Simulation summary

[ωB97M-V/SMD//B3LYP-D4] the aqueous cleavage of the Si-O bond of Si(OSi(OH)3)2(OH)-OSi(OH)3 (a cluster model of SiO2) by acid hydrolysis with H3O⁺, 3 further explicit waters, etchant at 1 mol/L, an alternative to the lowest path found, direct path with no adduct (remark: this method missed its lab check; probably too high, as the hydronium must stay beside the bond): effective activation Gibbs energy at 25 °C (maximum rise above the lowest preceding minimum, reactants included) = 101.6 kJ/mol